Computed values

r2SCAN meta-GGA gives MgAuSb in F-43m a ΔHf of -0.48 eV per atom.